Calculated properties

At the mTASK level, Al₄BAs₅ (space group I-4m2, #119) (lattice parameters set to Al₄BP₅ values) shows a theoretical E_gap of 1.62 eV.